DFT results

Crystal, Symmetry, Method, Result
VPuSr2O6, #14, r2SCAN+U, Bader volume averaged over Sr sites 16.3 Å³; Bader volume averaged over Pu sites 15.5 Å³; Bader volume averaged over V sites 6.9 Å³; Bader volume averaged over O sites 13.5 Å³
LaMnN3, C2/m, r²SCAN, Bader volume averaged over La sites 20.1 Å³; Bader volume averaged over Mn sites 10.3 Å³; Bader volume averaged over N sites 13.5 Å³
NaKTeF6, #149, r²SCAN, Bader volume averaged over K sites 21.0 Å³; Bader volume averaged over Na sites 8.3 Å³; Bader volume averaged over Te sites 13.4 Å³; Bader volume averaged over F sites 18.7 Å³
TiZn2O4, #12, r²SCAN, Bader volume averaged over Zn sites 10.4 Å³; Bader volume averaged over Ti sites 7.0 Å³; Bader volume averaged over O sites 12.7 Å³
CuNi3Co2, #123, r²SCAN, Bader volume averaged over Co sites 10.4 Å³; Bader volume averaged over Ni sites 10.9 Å³; Bader volume averaged over Cu sites 10.8 Å³
CoK2Cl4F2, #12, r2SCAN+U, Bader volume averaged over K sites 20.6 Å³; Bader volume averaged over Co sites 7.6 Å³; Bader volume averaged over Cl sites 29.5 Å³; Bader volume averaged over F sites 16.6 Å³
SnRaNa2S4, #121, r2SCAN+rVV10, Bader volume averaged over Na sites 10.3 Å³; Bader volume averaged over Ra sites 31.9 Å³; Bader volume averaged over Sn sites 17.7 Å³; Bader volume averaged over S sites 36.4 Å³
Ag2CsSbSe4, #23, r2SCAN+rVV10, Bader volume averaged over Cs sites 35.9 Å³; Bader volume averaged over Ag sites 24.8 Å³; Bader volume averaged over Sb sites 21.8 Å³; Bader volume averaged over Se sites 34.7 Å³